{"compound": "Sn4SrSeS4", "space_group": "Imm2", "method": "DFT-r2SCAN", "remark": "doubtful: the cell and its end members may not have kept one structure", "energy of mixing ΔE_mix (reference states: SrSn4Se5 and SrSn4S5, both in space group Immm) [meV per atom]": -2.061}
{"compound": "Sn4SrSe2S3", "space_group": "Imm2", "method": "PET-OMAD-S (machine-learned potential)", "remark": "doubtful: the cell and its end members may not have kept one structure", "energy of mixing ΔE_mix (reference states: SrSn4Se5 and SrSn4S5, both in space group Immm) [meV per atom]": 4.179}